Computed values

Mg2Cd2HgS5 (magnesium cadmium mercury sulfide) (R3m), (11-20) facet, film thickness 4.1 Å
functional: GGA-PBEsol
calculated band gap: 2.23 eV

(010) Al2Ga3P4As surface (Cm), film thickness 7.8 Å
functional: GGA-PBEsol
calculated band gap: 1.13 eV